Ta2VSi2 (tantalum vanadium silicide) (space group No. 127), (100) face, 12.9 Å film | r²SCAN | surface energy 2.75 J/m2
Mg3Y3CuGe2 (magnesium yttrium copper germanide) (space group No. 189), (10-10) face, 6.2 Å film | r2SCAN+D3(BJ) | surface energy 1.53 J/m2
LiSc2NbO6 (lithium scandium niobium oxide) (space group No. 146), Pb dopant on a Li site, 1 in 4 | r²SCAN | net spin moment of the cell 1 μB | largest spin moment on one atom 0.394 μB
BiMnS2Cl (space group No. 62), neutral S on the Bi site, 40-atom cell, from the pure elements | r²SCAN (remark: not the ground state) | defect formation energy 3.18 eV
SrPo (space group No. 225), Se dopant on a Po site, 1 in 16 | M06-2X | calculated widest gap near the Fermi level 4.541 eV | calculated gap between filled and empty levels 4.541 eV
Al2MgSe3S (space group No. 8) | r²SCAN | energy of formation -1.21 eV/atom
AuAlS2 (space group P42/m) | GGA-PBEsol | energy of formation -0.65 eV/atom
Mg-Ir-Au compound Mg3IrAu2 (space group No. 123), (110) face, 6.6 Å film | HSE03 | work function 4.20 eV
YScSe2 (yttrium scandium selenide) (space group No. 123), Cl dopant on a Se site (next to 2 Sc and 4 Y), 1 in 16 | SOGGA | density of states within about 0.4 eV of the Fermi level 0.594 states/eV per atom
Y6BiSe5 (space group C2/m), S substituting for Se (site 2 of 3), 1 in 15 | r²SCAN | lattice constant a 7.163 Å | lattice constant b 12.43 Å | lattice constant c 7.169 Å | mean distance from the doped site to its 6 nearest neighbours 2.755 Å | change in volume per atom -0.513 %
LaH2I (space group No. 164), ultrathin sheet, 1 layer | HSE06+D3 | height between the outermost atoms 7.875 Å | lattice constant a 4.089 Å
Rb2PdBr4Cl2 (space group I4/mmm), (101) surface, 17.6 Å film | r2SCAN+rVV10 | calculated band gap 0.67 eV
Y3Cu9ZnGa5 (space group C2/m), close pair | BEEF-vdW (remark: doubtful: it includes the strain energy of another functional's geometry) | interaction energy of the pair (negative for attraction) 0.046 eV
Pt3NiO8 (space group R-3m), sheet, 1 layer | rVV10 | mean electron mass 3.87 m_e
BaOsF6 (barium osmium fluoride) (space group No. 166), (11-20) face, 3.8 Å film | r2SCAN+rVV10 (remark: doubtful: it includes the strain energy of another functional's geometry) | surface energy 0.38 J/m2
Tl2O6BrCl (space group No. 160) | r²SCAN | volume 17.5 Å³/atom